Simulation summary

compound; space group; case; method; remark; result
InLi(110) slab; Pm-3m, No. 221; 4.7 Å thick layer; r2SCAN+D4; -; D(E) averaged from about 0.2 eV below to about 0.2 eV above E_F 0.311 states/eV per atom
silver(111) slab; Fm-3m, No. 225; 9.4 Å thick layer; PBE; -; D(E) averaged from about 0.2 eV below to about 0.2 eV above E_F 0.305 states/eV per atom
HgSiCSe; R3m; sheet, 1 layer; PBE+D3(BJ); -; D(E) averaged from about 0.2 eV below to about 0.2 eV above E_F 0.420 states/eV per atom
NiPdGe; P4/nmm, No. 129; -; PBEsol; -; D(E) averaged from about 0.2 eV below to about 0.2 eV above E_F 0.163 states/eV per atom
Al3Li; I4/mmm, No. 139; -; PW91; -; "D(E) averaged from about 0.2 eV below to about 0.2 eV above E_F 0.331 states/eV per atom; mean Fermi speed 11.09 10⁵ m/s"
Al2CuNi; P4/mmm, No. 123; -; WC; -; D(E) averaged from about 0.2 eV below to about 0.2 eV above E_F 0.230 states/eV per atom
CoFe; Pm-3m; (110) surface, 7.7 Å film; PBE; doubtful: the cells may differ in a second way, such as a distortion that only some of them made, so their differences needn't come from the stated change; D(E) averaged from about 0.2 eV below to about 0.2 eV above E_F 2.836 states/eV per atom
CoFeSi4(11-20) slab; R-3m, No. 166; 7.6 Å thick layer; LDA; doubtful; D(E) averaged from about 0.2 eV below to about 0.2 eV above E_F 0.667 states/eV per atom
GaBSb2; P3m1, No. 156; -; PBEsol; -; D(E) averaged from about 0.2 eV below to about 0.2 eV above E_F 0.104 states/eV per atom
yuanjiangite (SnAu); -; (10-10) slab, 11.3 Å thick layer; PBEsol; -; D(E) averaged from about 0.2 eV below to about 0.2 eV above E_F 0.491 states/eV per atom
rock-salt ZrN; Fm-3m; (001) surface, 11.4 Å film; LDA; -; D(E) averaged from about 0.2 eV below to about 0.2 eV above E_F 0.346 states/eV per atom
CoCuAl2; Pmn21; (100) surface, 4.1 Å film; PBEsol; -; D(E) averaged from about 0.2 eV below to about 0.2 eV above E_F 0.639 states/eV per atom
ThCr2Si2-type SrCo2P2; I4/mmm; -; PBE; -; "D(E) averaged from about 0.2 eV below to about 0.2 eV above E_F 0.686 states/eV per atom; near-E_F spin polarization 32.17 %; maximum spin magnetic moment on a single atom 0.350 Bohr magnetons"
ZrVC2; R-3m; (11-20) surface, 7.8 Å film; PBEsol; -; D(E) averaged from about 0.2 eV below to about 0.2 eV above E_F 0.371 states/eV per atom
Ni3Fe2; -; (100)-oriented film, t_film ≈ 7 Å, surface ∥ parent {211}_cubic, outermost Ni → Pt; r2SCAN; -; "D(E) averaged from about 0.2 eV below to about 0.2 eV above E_F 0.823 states/eV per atom; near-E_F spin polarization -66.69 %; maximum spin magnetic moment on a single atom 3.162 Bohr magnetons"
NiAs-type platinum monobismuthide; -; -; r2SCAN; doubtful; D(E) averaged from about 0.2 eV below to about 0.2 eV above E_F 0.449 states/eV per atom
ZrHf(11-20) slab; P-6m2, No. 187; 9.5 Å thick layer; r2SCAN; doubtful; D(E) averaged from about 0.2 eV below to about 0.2 eV above E_F 0.607 states/eV per atom
NiLaBN(001) slab; P4/nmm, No. 129; 7.5 Å thick layer; PBE; -; D(E) averaged from about 0.2 eV below to about 0.2 eV above E_F 0.616 states/eV per atom
orthorhombic ruthenium diboride(100) slab; -; 7.1 Å thick layer; PBEsol; -; D(E) averaged from about 0.2 eV below to about 0.2 eV above E_F 0.291 states/eV per atom
SnGe; P63/mmc; (10-10) surface, 10.1 Å film; PBEsol; -; D(E) averaged from about 0.2 eV below to about 0.2 eV above E_F 0.435 states/eV per atom
chromium tetraboride; Immm, No. 71; -; PBEsol; -; D(E) averaged from about 0.2 eV below to about 0.2 eV above E_F 0.101 states/eV per atom
ZrHfSi2(010) slab; P21/m, No. 11; 7.6 Å thick layer; PBE; doubtful; D(E) averaged from about 0.2 eV below to about 0.2 eV above E_F 0.451 states/eV per atom
LaLuTe6; Amm2, No. 38; freestanding sheet, 2-layer slab; optB88-vdW; -; D(E) averaged from about 0.2 eV below to about 0.2 eV above E_F 0.235 states/eV per atom
rock salt scandium monosulfide; -; -; PBEsol; -; "D(E) averaged from about 0.2 eV below to about 0.2 eV above E_F 0.507 states/eV per atom; mean Fermi speed 7.516 10⁵ m/s"